Simulation summary

LAK run on rhombohedral Ge2ZrSnO6 (R3m, no. 160), biaxial ε_∥ = +1%, (10-10) plane (remark: doubtful) finished: hole mass (harmonic mean over directions) = 2.231 m_e
r2SCAN meta-GGA run on monoclinic Al3B5N8 (Cm, no. 8), +2% [100] uniaxial strain (remark: doubtful) finished: hole mass (harmonic mean over directions) = 0.770 m_e
r2SCAN meta-GGA run on monoclinic Hf2N2O (C2/c, no. 15), biaxial ε_∥ = -1%, (001) plane finished: hole mass (harmonic mean over directions) = 0.738 m_e, energy relative to the unstrained cell = 4.268 meV/atom, mean in-plane stress, positive in tension = -5.256 GPa
GFN1-xTB (tight binding) run on hexagonal boron nitride (remark: doubtful) finished: hole mass (harmonic mean over directions) = 1.249 m_e
GLLB-SC run on monoclinic CdZn3Te4 (Cm, no. 8), at a pressure of 12 GPa finished: hole mass (harmonic mean over directions) = 0.236 m_e
DFT-LDA run on tetragonal Ga5P2As3 (I-4m2, no. 119), biaxial ε_∥ = -1.6%, (001) plane finished: hole mass (harmonic mean over directions) = 0.140 m_e, energy relative to the unstrained cell = 4.846 meV/atom, mean in-plane stress, positive in tension = -2.235 GPa
revTPSS run on monoclinic Ga3AlN4 (Pm, no. 6), biaxial ε_∥ = -3%, (001) plane finished: hole mass (harmonic mean over directions) = 0.520 m_e
GLLB-SC run on ZnGaAlO4 (Imma), +2.4% biaxial strain in the (001) plane (remark: doubtful) finished: hole mass (harmonic mean over directions) = 1.646 m_e
SCAN run on CsLiO (P63/mmc) finished: hole mass (harmonic mean over directions) = 0.910 m_e
PBE+D4 run on tetragonal NaAlTe2 (I4/mcm, no. 140), +3% [100] uniaxial strain (remark: doubtful) finished: hole mass (harmonic mean over directions) = 0.662 m_e
GGA-PBE run on tetragonal CsBrF (I4/mmm, no. 139), biaxial ε_∥ = +1.5%, (001) plane (remark: doubtful) finished: hole mass (harmonic mean over directions) = 3.219 m_e
GGA-PBEsol run on AgLiTaNbO6 (R3) (remark: doubtful) finished: hole mass (harmonic mean over directions) = 1.847 m_e